According to HSE06 (relaxed in HSE06) + transition-state theory with r²SCAN prefactors, missing oxygen atom in amorphous In-Zn oxide with an In-to-Zn atomic ratio of 1:2 (number of atoms: 156, sample index: 7) (remark: a learned potential made the glass; not checked against measurements) has a log10 D_0 (cm²/s), q = +2, 100–400 °C of -1.4.
According to r²SCAN+rVV10, a single oxygen vacancy near the interface between (100)-oriented orthorhombic HfO₂ and the amorphous SiO₂ beneath it (5.0 Å into the amorphous SiO2 from interface 1, total charge 0, reaction: Si-Si + H2 → Si-H + H-Si) (remark: one path at one site in one model; may include a change elsewhere in the stack; not checked against measurements) has a forward energy barrier of 2.00 eV, a back-reaction barrier, E_b,rev of 2.84 eV and a reaction energy of -0.84 eV.
According to r²SCAN+rVV10 + harmonic transition-state theory on rescaled r²SCAN geometries and vibrations, Cl hopping between interstitial positions in Nb₂N in P-31m (stable site: Cl in place of N, N pushed out, fastest path inside the (001) plane, 1 bar partial pressure of Cl₂, dilute, no compound forming) (remark: not checked against measurements; the lowest interstitial has a host atom off its site, which may take a high barrier to reach; in the undisturbed crystal it would dissolve less, bind to vacancies more strongly and perhaps move faster; the small cell strains the saddle, raising its energy; reaching this path from the most stable site may cost more) has a log10 permeability in atoms/(m·s) at 100 °C of -44.2, a log10 permeability in atoms/(m·s) at 400 °C of -17.1 and a log10 permeability in atoms/(m·s) at 800 °C of -4.4.
According to ωB97X-D3(BJ), the gas-phase protolysis Rh(EtCp)(cod) + HI → Rh(cod)I + EtCpH (EtCpH: 1-ethylcyclopentadiene, cod: 1,5-cyclooctadiene) has an activation entropy at 298 K and 1 bar relative to the separated reactants on the singlet surface of -151.6 J/(mol K) and a ZPVE term in the enthalpy barrier for the singlet channel with respect to infinitely separated reactants of 0.2 kJ mol⁻¹.
At the HSE06 level, Si-site C complexed with Si-site Zr (C_{Si}–Zr_{Si}) in quartz (SiO₂) in P3₂21 (charge +1, spin 1/2, about C1 symmetry, nucleus: O with 1 C at 1.30 Å and 1 Si at 1.69 Å, 2.74 Å from the atom with the most spin) shows a site-projected net spin of p character (PAW sphere) of 0.009 electrons.
According to BEEF-vdW + harmonic transition-state theory on rescaled rev-vdW-DF2 geometries and vibrations, outward migration of C at the FM Ni(111) surface (2.1 C nm⁻², initial state: lowest-energy site 2.15–4.3 Å deep, final state: lowest-energy site ≤ 2.15 Å deep) (remark: the same calculation in rev-vdW-DF2 missed its lab check) has a log₁₀ rate constant (s⁻¹) at 200 °C of -6.3, a log₁₀ rate constant (s⁻¹) at 300 °C of -2.9 and a log₁₀ rate constant (s⁻¹) at 400 °C of -0.5.
At the ωB97X-D3(BJ) level, the gas-phase protolysis PtH(CH3)2Cp + H2 → PtH2(CH3)Cp + CH4 shows a distance between the Pt and C atoms of the reacting bond in the first reactant of 2.05 Å, a Mayer bond order (MBO) of the reactive Pt–C bond in the first reactant of 0.91, a Hirshfeld partial charge on the Pt atom of the first reactant of 0.42 e, a bond length r(H–H) for the reacting bond of reactant 2 of 0.76 Å and a bond order (Mayer) of the second reactant's H-H bond involved in the reaction of 1.00.
At the RPBE-D3(0) on r²SCAN+rVV10 geometries level, one O atom on free-standing monolayer 1H-MoS2 with one S vacancy in the upper face (remark: r2SCAN+rVV10 missed the one such barrier measured; bonds of the sheet break open; the guest pulls one of the sheet's atoms from its place; partly strain, at r2SCAN+rVV10's lattice constant) shows a saddle-point energy for passage through the sheet relative to the isolated atom of -0.56 eV, a transition-state energy for passing through the sheet, relative to ½ O₂ of 2.32 eV and a penetration TS energy referenced to an adatom on the defect-free sheet of 2.84 eV.
According to optB86b-vdW on r²SCAN geometries, vacancy-mediated migration of Ge in ZrN in Fm-3m (replacing nitrogen, with a nitrogen-site vacancy as its partner) (remark: not checked against measurements; activation energies built on it missed their lab check) has an E_m (3D) of 3.42 eV and a peak energy of the highest impurity–vacancy exchange step, measured from the most strongly bound impurity–vacancy pair of 3.37 eV.
At the rev-vdW-DF2 on r²SCAN+rVV10 geometries level, the reaction Sr-O + NH3 → Sr-NH2 + H-O of one molecule with one Sr-O bond in amorphous SrTiO₃ network (one reaction site selected for a low transition state, bond length 2.41 Å, 7 O on the attacked Sr, 2 Ti and 1 Sr on the leaving O, angles to that bond at O of 106° and 159°) (remark: not checked against measurements; a learned potential made the glass; other bonds change too; the search is unsure in glasses with a metal) shows an energy of the pre-reaction complex relative to the gas-phase molecule and the bare glass of -0.19 eV.
At the r²SCAN on r²SCAN+rVV10 geometries level, the reaction C=C + HBr → C(Br)-CH of one molecule with one C=C bond in hydrogenated amorphous carbon (a-C:H) with 36% H (modelled as C96H54) (mean over 3 typical bonds) (remark: the same calculation in r2SCAN+rVV10 missed its lab check on reaction energies; the glass is a bond-switching model; many such bonds gave no path) shows a Δ_rE relative to the infinitely separated molecule and glass, negative if exoergic of 1.61 eV.
According to HSE06-D3(BJ)//r²SCAN+rVV10, the reaction N-H* + SiCl4 → N-SiCl3* + HCl (first ligand exchange) on AlN(10-10) surface terminated by one NH₂ per top-layer Al and one H per top-layer N (surface cell area 0.93 nm²) (remark: r2SCAN+rVV10 missed its lab check on barriers; the saddle may be that of another motion) has an activation energy from the adsorbed state of 0.54 eV, an energy of the transition state above the separated reactants of -0.70 eV, a reverse barrier height with respect to an intermediate of 0.56 eV and an overall reaction barrier, maximum energy rise from any state to a subsequent state, including product desorption of 0.84 eV.